Computed values

crystal  symmetry  functional  volume per atom [Å³ per atom]
Re10OsC3N2  P-6m2  DFT (r2SCAN)  12